DFT results

monoclinic GaAl3N4 [Pm] by DFT-PBEsol (remark: without LO-TO splitting) -> highest phonon wavenumber at q = 0 (without LO–TO splitting) 727 cm⁻¹